DFT results

[mBJ] FrCsKNbO4 in I-4, #82 (remark: doubtful): hole mass (harmonic mean over directions) = 4.156 m_e
[DFT (r2SCAN)] RbNa2TaSe4 in I-42m, #121: hole mass (harmonic mean over directions) = 1.126 m_e
[TASK] LuCl2Br in C2/m, #12: hole mass (harmonic mean over directions) = 1.193 m_e
[DFT (r2SCAN)] Na5HCl3F in Cm, #8 (remark: doubtful): hole mass (harmonic mean over directions) = 4.066 m_e